We ran r²SCAN+rVV10 on a film of Ni2In3(01-11) on indium monoselenide (0001) [P63/mmc] (remark: this method failed a lab check: work of separation) and found that its work of separation W_sep is 0.426 J/m^2.
We ran DFT (r2SCAN) on Al3Pd on amorphous SiO2 (remark: a learned potential made the glass) and found that its eWF is 3.99 eV, its vacuum work function of the separated metal slab is 4.24 eV and its unrelaxed interfacial separation energy per unit area is 0.558 J/m^2.
When Pm-3m Pd3Sn(100) on P-42m AgIn5Se8(001) is calculated with r²SCAN+rVV10, the shortest distance across the interface is 2.47 Å and the potential step due to the interface dipole is -0.268 eV.
We ran r²SCAN+rVV10 on Fm-3m YSb(100) on R3m KNO3(11-20) (remark: this method failed a lab check: work of separation) and found that its work of separation W_sep is 0.538 J/m^2.
We ran r²SCAN with HSE06 band edges on barium on an amorphous hafnium oxide substrate (remark: a learned potential made the glass; doubtful) and found that its p-type Schottky barrier is 4.57 eV.
We ran r²SCAN+rVV10 with HSE06 band edges on the TlErS2(0001)/silicon(110) heterointerface (remark: 4f levels left out) and found that its valence band offset (TlErS2 relative to Si) is 0.560 eV and its conduction band offset (TlErS2 relative to Si) is 1.26 eV.
When the cubic germanium telluride (110)/copper gallium sulfide (110) heterointerface is calculated with r²SCAN+rVV10 with HSE06 band edges, the valence band offset (GeTe relative to CuGaS2) is 0.961 eV and the conduction band offset (GeTe relative to CuGaS2) is -0.941 eV.
We ran r²SCAN+rVV10 on CuZn(110) on TiO2(101) (anatase structure) and found that its metal–substrate distance is 1.96 Å.
We ran r²SCAN+rVV10 with HSE06 band edges on the boron(10-11)/c-BN(111)A heterointerface, coincidence cell 4 and found that its valence band offset (B relative to BN) is 2.30 eV and its conduction band offset (B relative to BN) is -1.44 eV.
We ran r²SCAN+rVV10 on a film of zinc metagermanate (0001) on GST124(0001) and found that its work of separation W_sep is 0.461 J/m^2, its shortest distance across the interface is 2.89 Å and its potential step due to the interface dipole is 0.690 eV.
We ran r²SCAN+rVV10 on a film of titanium aluminide (101) on KInTe2(100) and found that its shortest distance across the interface is 2.65 Å and its potential step due to the interface dipole is 0.388 eV.
We ran r²SCAN+rVV10 on a film of magnesium oxide (100) on MgRh2O4(100) and found that its work of separation W_sep is 1.51 J/m^2, its shortest distance across the interface is 2.01 Å and its potential step due to the interface dipole is -0.804 eV.
When a film of beryllium telluride (110) on Ba4As2O(001) is calculated with r²SCAN+rVV10, the work of separation W_sep is 0.403 J/m^2, the shortest distance across the interface is 2.10 Å and the potential step due to the interface dipole is 0.985 eV.
We ran r²SCAN+rVV10 with HSE06 band edges on the indium antimonide (100)/tellurium(10-10) heterointerface and found that its valence band offset (InSb relative to Te) is 0.347 eV and its conduction band offset (InSb relative to Te) is 0.0243 eV.
When a film of iridium monosilicide (011) on dysprosium oxide (110) is calculated with r²SCAN+rVV10 (remark: this method failed a lab check: work of separation), the work of separation W_sep is 1.82 J/m^2.
We ran DFT (r2SCAN) on YSi on Si(110) and found that its areal energy density of the interface is 0.908 J/m^2.